First-principles data

HSEsol gives Cu₁₅Ga₁₆KTe₃₂ (space group P1, No. 1) (non-spin-polarized) an E_form of -0.40 eV per atom.
r2SCAN meta-GGA gives YPt6Ga4 (space group P-6m2) an E_form of -0.74 eV per atom.
vdW-DF-cx predicts that Mo₂SiW (space group P4₂/mmc, No. 131) has an E_form of -0.25 eV per atom.
r²SCAN+U predicts that CrFeO₅Sr₂ (space group Pmc2₁, No. 26) has an E_form of -2.57 eV per atom.
DFT (PBEsol) predicts that Hf₃InNiPt₂SbSn (space group Imm2, No. 44) has an E_form of -0.79 eV per atom.
r2SCAN meta-GGA gives Mn4GaAlC2 (space group P-6m2) an E_form of -0.18 eV per atom.
r2SCAN meta-GGA gives Ca2Sc3Ge4 (space group Pnma) an E_form of -0.89 eV per atom.
r2SCAN meta-GGA predicts that HfO₆Po₂ (space group P4₂/mnm, No. 136) has an E_form of -1.91 eV per atom.
r2SCAN meta-GGA gives In₃O₆Sc (space group Ia3̄, No. 206) an E_form of -2.32 eV per atom.
r²SCAN+rVV10 gives B₂F₆Te (space group P3₁21, No. 152) an E_form of -2.63 eV per atom.
r²SCAN+rVV10 predicts that BaS₄Zn₃ (space group P3₁21, No. 152) has an E_form of -1.31 eV per atom.
r²SCAN+rVV10 gives BiKO₃ (space group R3̄c, No. 167) (non-spin-polarized) an E_form of -1.34 eV per atom.